With HSE06+rVV10 on r²SCAN+rVV10 geometries, we obtain for one Pd atom on free-standing pristine monolayer h-BN, at 4% biaxial tension (where it lands, in a periodic sheet of 72 atoms) a highest filled level relative to the vacuum (on the atom's side) of -5.49 eV and a lowest empty level relative to the vacuum (on the atom's side) of -2.22 eV.

With r²SCAN+rVV10, we obtain for one Sb atom on free-standing monolayer 1H-WS2 with O in place of one S of the upper face (where it lands from above, in a periodic sheet of 81 atoms) a highest filled level relative to the vacuum (on the atom's side) of -5.50 eV and a lowest empty level relative to the vacuum (on the atom's side) of -4.04 eV.

Calculations on one Ir atom on a free-standing trigonal-prismatic (1H) WS2 monolayer with two adjacent S top-bottom pairs missing (landing site, 77 atoms in the sheet supercell) with r²SCAN+rVV10 yield a highest filled level relative to the vacuum (on the atom's side) of -5.37 eV and a lowest empty level relative to the vacuum (on the atom's side) of -4.97 eV.

Calculations on one Bi atom on free-standing monolayer 1H-MoS2 with two S vacancies, one in each face and as close as they can be (where it lands, in a periodic sheet of 79 atoms) with r²SCAN+rVV10 yield a highest filled level relative to the vacuum (on the atom's side) of -5.66 eV and a lowest empty level relative to the vacuum (on the atom's side) of -5.29 eV.